{"compound": "As1 Ge1 P1 Zn1", "space_group": "I2_12_12_1, #24", "method": "DD-RSH-CAM with spin-orbit coupling", "theoretical band gap Eg [eV]": 1.65}
{"compound": "Ni1 P4 Si3", "space_group": "I-42m, #121", "method": "DD-r2SCANH", "theoretical band gap Eg [eV]": 0.73}
{"compound": "Ba2 Ca2 S1 Sb2", "space_group": "I4/mmm, #139", "method": "HSE06", "theoretical band gap Eg [eV]": 1.12}
{"compound": "As1 La1 O3", "space_group": "P2_1/m, #11", "method": "G0W0 with spin-orbit coupling", "theoretical band gap Eg [eV]": 4.86}
{"compound": "skutterudite Ge3Ir2S3", "method": "HSE06", "theoretical band gap Eg [eV]": 1.59}
{"compound": "In3 S2 Se2", "space_group": "R-3m, #166", "method": "r2SCAN+rVV10", "theoretical band gap Eg [eV]": 0.00}
{"compound": "CdC6O2N10H8", "space_group": "Fdd2, #43", "method": "HSE06", "theoretical band gap Eg [eV]": 5.67}
{"compound": "Ru1 Sn1", "space_group": "P2_13, #198", "method": "HSE06", "theoretical band gap Eg [eV]": 0.42}
{"compound": "Hg6 Th1", "space_group": "R-3, #148", "method": "r2SCAN", "theoretical band gap Eg [eV]": 0.00}
{"compound": "Li4Ca3P4", "space_group": "Immm", "method": "DD-RSH-CAM", "theoretical band gap Eg [eV]": 0.68}
{"compound": "3R-NbS2", "space_group": "R3m", "method": "rev-vdW-DF2", "theoretical band gap Eg [eV]": 0.00, "lab value": "NbS2 (phase not stated): band gap = 0 eV (a metal, no gap)"}
{"compound": "Br2 Cd3 Cl1 Sb1", "space_group": "Pm, #6", "method": "HSE06", "theoretical band gap Eg [eV]": 1.44}
{"compound": "As2 Be2 Mg1", "space_group": "P-3m1, #164", "method": "r2SCANh", "theoretical band gap Eg [eV]": 1.28}
{"compound": "Al1 Bi1 O3", "space_group": "Pcca, #54", "method": "HSE06", "theoretical band gap Eg [eV]": 3.54}
{"compound": "Ge1 O4 Si1", "space_group": "P3_121, #152", "method": "HSE06", "theoretical band gap Eg [eV]": 6.51}
{"compound": "Ag2 O4 Se1", "space_group": "Fddd, #70", "method": "HSE06", "theoretical band gap Eg [eV]": 2.07}